Calculated properties

Formula, Symmetry, Method, Mean atomic volume [A^3/atom]
ordered GaAs₀.₄Sb₀.₆, "R3m, no. 160", r2SCAN, 26
HgMgCd₄Se₄Te₂, "Pmm2, no. 25", HSE06, 31